DFT (r2SCAN) predicts that Ba3Sr5Mg (space group Imm2) has an average distance d<sub>avg</sub> from Sr to the 14 nearest atoms of 4.403 angstrom.